ordered Zr0.75Ti0.25N (Pm-3m, #221), Hf_Ti defect, 1 in 4; PBE; cell parameter a 4.541 Å; ⟨d⟩ from the doped site to its 6 NNs 2.267 Å; volumetric strain based on volume per atom 1.002 %
ordered Ga0.5Al0.5P (Pmc21, #26), In_Al defect, 1 in 8; PBE; cell parameter a 3.902 Å; unit-cell parameter b 6.758 Å; c-axis length 6.422 Å; ⟨d⟩ from the doped site to its 4 NNs 2.536 Å; volumetric strain based on volume per atom 1.476 %
B2 Li1 Rh1 (P-6m2, #187), P_B defect, 1 in 12; r2SCAN; cell parameter a 3.756 Å; c-axis length 3.307 Å; ⟨d⟩ from the doped site to its 2 NNs 1.778 Å; volumetric strain based on volume per atom 4.183 %
Al1 Ga1 N1 P1 (Pmm2, #25); PBEsol; cell parameter a 3.487 Å; unit-cell parameter b 3.530 Å; c-axis length 4.896 Å
Cu1 P2 Y1 Zn1 (P3m1, #156), Sr_Y defect, 1 in 6; PBEsol; cell parameter a 3.929 Å; c-axis length 6.524 Å; ⟨d⟩ from the doped site to its 12 NNs 3.099 Å; volumetric strain based on volume per atom 1.516 %
ordered K0.6Na0.4Cl (Immm, #71); PBEsol; cell parameter a 4.176 Å; unit-cell parameter b 6.062 Å; c-axis length 21.30 Å; ρ_calc 2.098 g/cm³; average nearest-neighbor distance ⟨dNN⟩ 2.904 Å; minimum nearest-neighbour distance 2.787 Å
germanium, Ga_Ge defect, 1 in 32; r2SCAN; cell parameter a 5.676 Å; ⟨d⟩ from the doped site to its 4 NNs 2.435 Å; volumetric strain based on volume per atom 0.036 %
Ge7 Si5 (P1, #1), Sb_Ge defect (next to 3 Ge and 1 Si), 1 in 21; r2SCAN; cell parameter a 5.591 Å; unit-cell parameter b 6.843 Å; c-axis length 7.906 Å; ⟨d⟩ from the doped site to its 4 NNs 2.620 Å; volumetric strain based on volume per atom 1.173 %
Sn2Ge7Si7 (C2); PBEsol; cell parameter a 8.028 Å; unit-cell parameter b 11.36 Å; c-axis length 8.971 Å
Bi1 O3 Sc1 (R3c, #161), Fe_Sc defect, 1 in 6; PBE; cell parameter a 5.759 Å; c-axis length 14.55 Å; ⟨d⟩ from the doped site to its 6 NNs 2.098 Å; volumetric strain based on volume per atom -1.293 %
In2AlGaAs3Sb (Pmm2); PBEsol; cell parameter a 4.237 Å; unit-cell parameter b 8.440 Å; c-axis length 5.997 Å
Ti2CGe MAX phase (P63/mmc, #194), Al_Ge defect, 12.5% Al; r2SCAN; cell parameter a 3.082 Å; c-axis length 13.01 Å; ⟨d⟩ from the doped site to its 12 NNs 2.927 Å; volumetric strain based on volume per atom 0.397 %
ordered W0.75Mo0.25S2 (P-6m2, #187), Bi_S defect (site 1 of 4), 1 in 24; rVV10; cell parameter a 3.220 Å; c-axis length 25.45 Å; ⟨d⟩ from the doped site to its 3 NNs 2.942 Å; volumetric strain based on volume per atom 2.421 %
tungsten telluride, 2D sheet; PBEsol; cell parameter a 3.429 Å; unit-cell parameter b 6.239 Å; z_max − z_min of the atomic positions 4.158 Å
ordered Sn0.25Si0.75C (R3m, #160), under -0.5% of biaxial strain in the (111) plane (on the ordered crystal's own axes); PBEsol; cell parameter a 6.364 Å; c-axis length 7.846 Å
Mg2 O3 Zn1 (P-3m1, #164), N_O defect (next to 1 Mg and 4 Zn), 4.17% N; r2SCAN; cell parameter a 3.464 Å; c-axis length 12.85 Å; ⟨d⟩ from the doped site to its 5 NNs 2.075 Å; volumetric strain based on volume per atom 0.291 %
ordered Ge0.8125Si0.1875 (Cm, #8); PBEsol; cell parameter a 13.09 Å; unit-cell parameter b 7.937 Å; c-axis length 9.495 Å
Cd1 Te3 Zn2 (P3m1, #156); LDA; cell parameter a 4.336 Å; c-axis length 10.70 Å; ρ_calc 5.968 g/cm³; average nearest-neighbor distance ⟨dNN⟩ 2.628 Å; minimum nearest-neighbour distance 2.597 Å
TlInBi2 (Pmma), Mg substituting for In, 12.5% Mg; r2SCAN (remark: doubtful: the cells may differ in a second way, such as a distortion that only some of them made, so their differences needn't come from the stated change); cell parameter a 4.896 Å; unit-cell parameter b 5.285 Å; c-axis length 9.741 Å; ⟨d⟩ from the doped site to its 12 NNs 3.373 Å; volumetric strain based on volume per atom 0.117 %
Au2 Hf1 (I4/mmm, #139), vanadium at the Hf position, 1 in 9; PBEsol; cell parameter a 3.502 Å; c-axis length 8.629 Å; ⟨d⟩ from the doped site to its 10 NNs 2.857 Å; volumetric strain based on volume per atom -1.225 %
hcp scandium; PBEsol; cell parameter a 3.275 Å; c-axis length 5.077 Å; ρ_calc 3.166 g/cm³; average nearest-neighbor distance ⟨dNN⟩ 3.165 Å; average distance from Sc to its 12 nearest neighbors 3.220 Å [experiment: a = 3.308, c = 5.268 Å (alpha, hcp, 298 K), density = 2.99 g/cm³ (α, 293 K)]
ordered Hg0.5Zn0.5S (P3m1, #156), Ga_Zn defect, 1 in 9; r2SCAN; cell parameter a 3.980 Å; c-axis length 6.681 Å; ⟨d⟩ from the doped site to its 4 NNs 2.390 Å; volumetric strain based on volume per atom 1.169 %
Cd1 S3 Zn2 (P3m1, #156), Al_Cd defect, 1 in 4; r2SCAN; cell parameter a 3.902 Å; c-axis length 9.679 Å; ⟨d⟩ from the doped site to its 4 NNs 2.276 Å; volumetric strain based on volume per atom -0.810 %
Bi3SbTe6 (R3m); r2SCAN+D3(BJ); cell parameter a 4.366 Å; c-axis length 62.46 Å
Fe (Fm-3m); PBEsol (remark: doubtful); cell parameter a 3.404 Å; ρ_calc 9.400 g/cm³; average nearest-neighbor distance ⟨dNN⟩ 2.407 Å; minimum nearest-neighbour distance 2.407 Å [experiment: a = 3.59 Å (fcc, metastable fcc phase); Fe (bcc, Im-3m): density = 7.85 g/cm³ (298 K)]
ordered GeS0.5Se1.5 (C2, #5), vanadium at the Ge position (next to 2 S and 2 Se), 1 in 12; PBEsol; cell parameter a 8.042 Å; unit-cell parameter b 9.599 Å; c-axis length 8.029 Å; ⟨d⟩ from the doped site to its 4 NNs 2.252 Å; volumetric strain based on volume per atom -0.614 %
N4 Sc1 Ti3 (Pm-3m, #221), In_Ti defect, 1 in 12; PBE; cell parameter a 4.345 Å; ⟨d⟩ from the doped site to its 6 NNs 2.254 Å; volumetric strain based on volume per atom 2.385 %
Mo1 S2 Te2 Ti1 (P-6m2, #187); rev-vdW-DF2; cell parameter a 3.308 Å; c-axis length 13.60 Å
cadmium telluride; PBE; cell parameter a 6.618 Å [experiment: a = 6.44 Å (zincblende (B3))]
delta′-niobium mononitride; PBE; cell parameter a 2.982 Å; c-axis length 5.564 Å; ρ_calc 8.286 g/cm³; average nearest-neighbor distance ⟨dNN⟩ 2.213 Å; minimum nearest-neighbour distance 2.213 Å [experiment: a = 2.967, c = 5.538 Å (B8_1); NbN (rock-salt (B1), Fm-3m): density = 8.48 g/cm³ (theoretical density from lattice constant)]
ruthenium aluminide (P4/mmm, #123), Au_Ru defect, under +3% of biaxial strain in the (001) plane, 1 in 16; PBEsol; cell parameter a 3.065 Å; c-axis length 2.917 Å; ⟨d⟩ from the doped site to its 14 NNs 2.823 Å; volumetric strain based on volume per atom 0.671 %
Co1 Ni3 Si4, film with its surfaces parallel to the (100) planes, about 8 Å thick (on the ordered crystal's own axes); PBE; cell parameter a 3.282 Å; unit-cell parameter b 7.710 Å; average nearest-neighbor distance ⟨dNN⟩ 2.293 Å; z_max − z_min of the atomic positions 6.741 Å